First-principles data

Sn4AgAuPd4 (space group Pm, #6), +4.5% shear deformation between [100] and [010]; DFT (LDA); DOS within ~0.2 eV of EF 0.343 states/eV per atom; strain energy Es 2.328 meV/atom; shearing stress 0.961 GPa
Sn2SiC (space group R3m, #160), under 2 GPa; r²SCAN+rVV10; average volume per atom 19 Å^3/atom